Computed values

| compound | space group | system | functional | remark | result |
|---|---|---|---|---|---|
| (001)-oriented orthorhombic InVO₃ surface | Pnma | d_slab = 7.8 Å | PBEsol | - | surface energy 0.97 J/m² |
| trigonal BiTeI | P3m1 | - | revPBE+D3(BJ) | - | volume 36.0 Å³ per atom |
| orthorhombic ordered Ti₀.₇₅Zr₀.₂₅O₂ | Pmm2 | neutral zirconium monovacancy, 48 atoms per supercell | PBEsol | - | mean outward shift of the defect site's first shell of neighbours 0.359 Å; largest shift of a host atom 1.133 Å |
| (112̄0)-oriented hexagonal ScNb surface | P6̄m2 | d_slab = 9.2 Å | MACE-MPA-0 (machine-learned potential) | - | surface energy 1.28 J/m² |
| monoclinic SnSSe | Cm | nanosheet, 1 monolayer | r2SCAN+rVV10 | doubtful: it includes the strain energy of another functional's geometry | formation energy -0.45 eV per atom |
| InAs | - | (110) thin film, around 13 angstroms thick, outermost arsenic swapped out for antimony | r2SCAN+D3(BJ)-ATM | - | electron affinity 4.20 eV |
| (010)-oriented orthorhombic AuCuSb surface | Pmm2 | d_slab = 14.7 Å | r2SCAN+SOC | - | density of states within about 0.2 eV of the Fermi level 0.337 states/eV per atom |
| Sc₂Te₃ | - | substitutional arsenic on the tellurium site (6-fold site) in a sheet, 8.33% As-doped | HSE06 | doubtful | net spin moment of the cell 0.000 μB; largest spin moment on one atom 0.000 μB |